formula & symmetry & case & method & remark & result \\
\hline
rhombohedral PbCdSSe & R3m & pressure: 1 GPa & PBEsol & - & hole mass (harmonic mean over directions) 0.417 m_e \\
WCoGe & P-62m & spins alternating (0001) planes & r2SCAN & - & density of states within about 0.4 eV of the Fermi level 0.939 states/eV per atom; largest spin moment on one atom 1.205 μB \\
trigonal AgNiAl$_3$ & P3m1 & - & EAM (force field) & without LO-TO splitting & highest zone-center phonon frequency 297 cm-1 \\
rhombohedral ordered In$_{0.25}$Ga$_{0.25}$Al$_{0.5}$P & R3m & biaxial ε$_∥$ = +0.75%, (10-10) plane & PBE+D3 & - & volume 22.4 Å³/atom \\
W2CoNi & Pmmm & on the lattice of W2PtNi & PBE & - & calculated band gap 0.00 eV \\
wurtzite GaSb & - & - & r2SCAN+D3(BJ) & - & lowest optical phonon at the zone centre (negative if imaginary) 41.22 cm⁻¹ \\
tetragonal ordered KTa$_{0.5}$Nb$_{0.5}$O$_3$ & P4/mmm & pressure: 10 GPa & PBE & - & volume 12.4 Å³/atom \\
hexagonal TiAl & P-6m2 & - & MACE-MPA-0 (machine-learned potential) & - & lowest optical phonon at the zone centre (negative if imaginary) 155.9 cm⁻¹ \\